Simulation summary

a-InGaZnO₄ cooled at a rate of 270 × 10¹² K/s, O atom (bonded to 2 Ga and 2 Zn; 2.84 Å from the defect) at an O vacancy holding two H (charge 0; as two H on metals; the missing O was bonded to 3 Zn; nearest metals Zn at 1.6 Å, Zn at 2.1 Å, Zn at 2.3 Å, Zn at 3.1 Å and In at 3.7 Å) by r²SCAN (remark: not checked against measurements; a learned potential made the glass; with the core hole its sign may differ) -> initial-state O 1s binding-energy shift (relative to its element's mean in the defect-free film) 0.41 eV, initial-state O 1s binding-energy shift (relative to the same atom without the defect) 0.08 eV